Computed values

Mo diffusion in bulk Cu; GGA-PBEsol (remark: the same calculation in r2SCAN missed its lab check); activation energy including any defect formation: 2.17 eV